With EAM (force field), we obtain for Fe8PtNi [No. 156] a Voigt–Reuss–Hill shear modulus of 32.88 GPa, a Hill Young's modulus EH of 90.36 GPa, a C11 of 168.2 GPa, a C12 of 130.6 GPa, a C13 of 64.83 GPa and a C33 of 220.7 GPa. With vdW-DF-cx, we obtain for Rb2K2Mg2SnSi [Amm2] (on the lattice of Rb2K2Cd2SnSi) a calculated Eg of 0.19 eV. With AM05, we obtain for Hf2TaWCr8 [P-4m2] a formation enthalpy of -0.07 eV per atom. Calculations on Cs2InF5 [No. 123] (ε_biax = +1.5% in the (001) plane) with HSE06 yield a V/N of 25.0 Å³/atom. Calculations on Ni3Bi [I4/mmm] with LDA yield a formation enthalpy of 0.12 eV per atom. Calculations on WCo4Al3 [No. 139] with TM yield a net magnetization of 0.38 μ_B/atom. Calculations on Ge3Bi6SbAs2 [C2/m] (on the lattice of Sn3Bi6SbAs2) with vdW-DF2 yield a mean density of states in a window of roughly ±0.4 eV centred on EF of 0.710 states/eV per atom. Calculations on Cd3Zn2Te5 [No. 8] (ε_biax = +0.8% in the (100) plane) with PET-OMAD-S (machine-learned potential) yield a V/N of 31.9 Å³/atom. Calculations on V2Co4PtGeSi4 [No. 107] (under an applied pressure of 5 GPa) with PET-OMat-S (machine-learned potential) yield a V/N of 11.7 Å³/atom. With HSE06, we obtain for β-USi2 a mean density of states in a window of roughly ±0.2 eV centred on EF of 0.490 states/eV per atom, a degree of spin polarisation around EF of -12.84 % and a largest local spin magnetic moment μ_spin of 2.207 μ_B. With r2SCAN, we obtain for HgZnTe2 [No. 6] a hole effective mass (harmonic mean over directions) of 0.131 m_e. With PBEsol, we obtain for Al2WO6 [No. 162] (remark: without LO-TO splitting) a maximum zone-center phonon frequency (no LO-TO splitting) of 862 cm⁻¹. Calculations on CsBe2I5 [C2] with HSE12+SOC yield a lowest q = 0 optical phonon frequency ν_opt (minus sign if imaginary) of 26.40 cm⁻¹. With LDA, we obtain for GeSb4Se7 [No. 164] (under an applied pressure of 2 GPa) a V/N of 23.6 Å³/atom. With HSE06, we obtain for BaMgPH [No. 129] (using the BaMgAsH cell parameters) a C33 of 45.85 GPa, a C44 of 21.32 GPa, a ν_VRH of 0.214, a longitudinal wave speed cL in a polycrystal of 4.377 km/s, an aggregate shear-wave velocity VS of 2.640 km/s and a θD from elastic constants of 305.4 K. Calculations on CoNi3Se4 [No. 215] with LDA (remark: without LO-TO splitting) yield a maximum zone-center phonon frequency (no LO-TO splitting) of 298 cm⁻¹. Calculations on LiCu2TaSeS3 [Imm2] with r2SCAN yield a formation enthalpy of -0.91 eV per atom. With r2SCAN, we obtain for CoBiO [No. 166] a V/N of 16.8 Å³/atom. Calculations on NaAgI6 [No. 2] with PBEsol (remark: doubtful) yield a hole effective mass (harmonic mean over directions) of 0.252 m_e. Calculations on tetragonal Nb5Ge3 (ε_biax = +1% in the (100) plane) with PET-MAD-S 1.6 (machine-learned potential) yield a strain-induced change in total energy of 3.681 meV per atom and a half-trace of the in-plane stress tensor (compression negative) of 3.491 GPa. Calculations on Ag2LaYS4 [No. 119] with HSE06 yield a formation enthalpy of -1.51 eV per atom. Calculations on ZnSeO4 [I41/a] (-0.75% uniaxial strain along [100]) with HSE06+D3(BJ) yield a calculated smallest direct gap of 4.430 eV and a median energy of optical transitions of 11.41 eV. Calculations on CsRbAgBi [No. 11] with PBEsol yield a formation enthalpy of -0.31 eV per atom. With PBEsol, we obtain for Co10CuNi [Cm] a lattice parameter a of 4.904 Å, a cell parameter along the b axis of 7.948 Å, a lattice constant c of 6.520 Å, a density ρ of 9.468 g/cc, an average nearest-neighbor distance of 2.429 Å and a β angle of the conventional unit cell of 100.9 °.